First-principles data

We ran rev-vdW-DF2 on Hf in place of one Ti atom 2.2 Å below the TiN(100) surface (remark: this method missed its lab check on pure metals) and found that its substitution energy E_sub (Hf on the Ti site, elemental solid reference states) is 0.48 eV and its energy of segregation from the corresponding site 4.2 Å deep to this site (negative if favorable) is 0.23 eV.